When Rb2CaZn2Se4 (space group C2/m) is calculated with SevenNet-0 (machine-learned potential), the cell volume per atom is 29.1 Å3/atom.

We ran GGA-PBEsol on Fe2 Hf1 Se4 Ti5 Zr6 (space group No. 8) and found that its cell volume per atom is 17.2 Å3/atom.